First-principles data

## Cs3YAc2O6 (C2/m)
r2SCAN shifted to the HSE06 gap results
n(589 nm, E ⊥ ab): 1.90
refractive index for 589 nm light polarised parallel to the a-axis: 1.94
refractive index for 589 nm light polarised parallel to the b-axis: 1.95

## Sr₃CaBi₂O₉ (P1̄)
r2SCAN shifted to the HSE06 gap results
index of refraction at 19° to the a-axis for a wavelength of 589 nm: 2.16
589 nm refractive index for polarization 12° off the c-axis: 2.20
principal refractive index at 589 nm (23° from b): 2.23

## LiBaCrF₆ (P2₁/c)
r2SCAN+U shifted to the HSE06 gap results
refractive index for 589 nm light polarised parallel to the b-axis: 1.52
index of refraction at 19° to the a-axis for a wavelength of 589 nm: 1.52
589 nm refractive index for polarization 18° off the c-axis: 1.53

## CaMn₄O₆ (P2₁)
r2SCAN+U shifted to the HSE06 gap results
index of refraction at 43° to the a-axis for a wavelength of 589 nm: 2.09
refractive index for 589 nm light polarised parallel to the b-axis: 2.47
589 nm refractive index for polarization 31° off the c-axis: 3.09

## Bi₃NbO₇ (P1̄)
r2SCAN shifted to the HSE06 gap+SOC results
589 nm refractive index for polarization 30° off the c-axis: 2.54
principal refractive index at 589 nm (43° from b): 2.58
index of refraction at 50° to the a-axis for a wavelength of 589 nm: 2.60

## KSr2PuBr8 (P2/m)
r2SCAN+rVV10 shifted to the HSE06 gap results
589 nm refractive index for polarization 16° off the c-axis: 1.68
index of refraction at 16° to the a-axis for a wavelength of 589 nm: 1.69
refractive index for 589 nm light polarised parallel to the b-axis: 1.71

## Cd₂ZrF₈·6H₂O (C2/c)
r2SCAN+rVV10 shifted to the HSE06 gap results
589 nm refractive index for polarization 19° off the c-axis: 1.52
refractive index for 589 nm light polarised parallel to the b-axis: 1.52
index of refraction at 41° to the a-axis for a wavelength of 589 nm: 1.53

## C24H26Br2Si2 (P-1)
r2SCAN+rVV10 shifted to the HSE06 gap results
principal refractive index at 589 nm (28° from b): 1.63
index of refraction at 43° to the a-axis for a wavelength of 589 nm: 2.00
589 nm refractive index for polarization 28° off the c-axis: 2.14

## GeAs4Te7 (P-3m1)
r2SCAN+rVV10 shifted to the HSE06 gap results
ordinary refractive index at 589 nm: 4.54
refractive index n_c at 589 nm: 5.77

## GdTbAg₂Te₄ (Cmm2)
r2SCAN+rVV10 shifted to the HSE06 gap results
refractive index for 589 nm light polarised parallel to the a-axis: 3.87
refractive index for 589 nm light polarised parallel to the b-axis: 3.84
refractive index n_c at 589 nm: 3.77

## Cs₃PmTm₂Te₆ (C2/m)
r2SCAN+rVV10 shifted to the HSE06 gap results
n(589 nm, E ⊥ ab): 2.62
refractive index for 589 nm light polarised parallel to the b-axis: 2.82
refractive index for 589 nm light polarised parallel to the a-axis: 2.82

## KTl₂NpBr₆ (P2₁/c)
r2SCAN+rVV10 shifted to the HSE06 gap results
589 nm refractive index for polarization 7° off the c-axis: 1.88
index of refraction at 589 nm approximately perpendicular to the bc-plane: 1.90
refractive index for 589 nm light polarised parallel to the b-axis: 1.94

## LiFeSi₂O₆ clinopyroxene (P2₁/c)
r2SCAN+U shifted to the HSE06 gap results
589 nm refractive index for polarization 34° off the c-axis: 1.77
refractive index for 589 nm light polarised parallel to the b-axis: 1.79
index of refraction at 46° to the a-axis for a wavelength of 589 nm: 1.80

## CoTiF₆ (C2/m)
r2SCAN+U shifted to the HSE06 gap results
index of refraction at 20° to the a-axis for a wavelength of 589 nm: 1.61
589 nm refractive index for polarization 14° off the c-axis: 1.62
refractive index for 589 nm light polarised parallel to the b-axis: 1.63

## NaCoNbSe₃ (P2₁/m)
r2SCAN shifted to the HSE06 gap results
refractive index for 589 nm light polarised parallel to the b-axis: 3.04
index of refraction at 22° to the a-axis for a wavelength of 589 nm: 2.79
589 nm refractive index for polarization 42° off the c-axis: 4.31

## RbPrSe₄ (P4/nbm)
r2SCAN+rVV10 shifted to the HSE06 gap results
ordinary refractive index at 589 nm: 3.03
refractive index n_c at 589 nm: 2.37